{"compound": "dangling bond of N3≡Ga• type near the GaN(1-100)/SiO2 interface", "system": "0.7 Å into the GaN from interface 2, total charge 0, reaction: Ga• + HF → Ga-F + H", "method": "r²SCAN+rVV10", "remark": "one path at one site in one model; an end point may not be fully relaxed; more than one step, with one saddle converged; not checked against measurements", "transition-state energy relative to the isolated neutral dangling bond and gas-phase HF [eV]": 1.10}
{"compound": "ScAl", "space_group": "Pm-3m", "system": "In on Sc's site", "method": "r2SCAN", "net Bader charge of indium [e]": -0.56, "In magnetic moment [μB]": 0, "trace of the relaxation volume tensor [Å^3]": 2.1, "closest In-Al contact [Å]": 3.01, "closest In-Sc contact [Å]": 3.24}
{"compound": "cubic titanium carbide", "space_group": "Fm-3m", "system": "point defect Sn_Ti, Δμi ≤ 0 and vacancy E_f ≥ 0 as the only bounds on the rich limits, no limits from other compounds", "method": "PBEsol on r²SCAN geometries", "remark": "not checked against measurements", "Sn impurity formation energy in the Ti-rich limit, referenced to bulk Sn [eV]": 5.40, "Sn impurity formation energy in the C-rich limit, referenced to bulk Sn [eV]": 4.73}
{"compound": "galena (PbS)", "space_group": "Fm-3m", "system": "interstitial F", "method": "HSE06", "remark": "a lower state may be missing; this method missed its lab check", "max. stable charge state q [e]": 0.00, "lowest stable defect charge state [e]": -1}
{"compound": "hydroxyl-covered (0001) face of alpha-Al2O3 with 15.3 bridged OH groups/nm²", "system": "band of the O-H stretch of OH bonded to two Al (the lower in wavenumber of 2 such; one mode per cell) at the reacting site before the step O-H* + Ru(EtCp)2 → O-Ru(EtCp)* + EtCpH, cell area 1.4 nm²", "method": "r²SCAN+rVV10", "remark": "such values missed their lab check in r2SCAN+rVV10", "harm. freq. [cm^-1]": 3806, "Morse-corrected vibrational frequency [cm^-1]": 3619, "harmonic wavenumber with deuterium substituted for hydrogen [cm^-1]": 2769}
{"compound": "amorphous In-Ga oxide (In:Ga = 1:5)", "system": "O atom (bonded to 2 In and 2 Ga at 1.90 to 2.32 Å), defect-free, quenched sample 4", "method": "r2SCAN", "remark": "such values missed their lab check; a learned potential made the glass", "NQCC C_Q for ¹⁷O [MHz]": 2.23, "EFG asymmetry parameter η": 0.70}
{"compound": "tetragonal SrTiO3(001) exposing a bare SrO surface plane", "system": "etch step SF4(g) → F (on 2 Sr) + F (on 3 Sr and 1 Ti) + SF2 (on 2 O and 2 Sr), with the surface's Ti-O, Sr-O and Sr-O parted (SF4 breaking its S-F bond), 1.21 nm² surface cell", "method": "r²SCAN+rVV10", "remark": "the saddle covers only a later part of the step", "difference in zero-point vibrational energy between the transition state and the separated reactants [eV]": -0.01}
{"compound": "the aqueous oxidation of the Si-H bond of Si(SiH3)2(OH)-H (a cluster model of silicon) by H2O2 with HF", "system": "3 further explicit waters, etchant at 1 mol/L, its parts already together, multistep oxidation", "method": "r²SCAN-D4/SMD//B3LYP-D4", "remark": "this method missed its lab check", "Δ‡G at 25 °C (greatest increase from the reactants or any preceding local minimum) [kJ mol⁻¹]": 63.4, "decadic logarithm of the Eyring–Polanyi rate per bond in s⁻¹ at 25 °C with the pre-formed etchant complex at 1 mol dm⁻³": 1.7}